Calculated properties

Formula	Theory	Hole barrier from the film into the substrate [eV]	Electron barrier from the substrate into the film [eV]
Pm-3m KZnF3(100)/I4mm BaSrTi2O6(110) [perovskite (100)]	r2SCAN+rVV10 with HSE06 band edges	-2.03	1.05
Pna21 ZnGeN2(010) on Pmc21 AlGaN2(100) [wurtzite (11-20)]	r2SCAN+rVV10 with HSE06 band edges	0.438	-0.686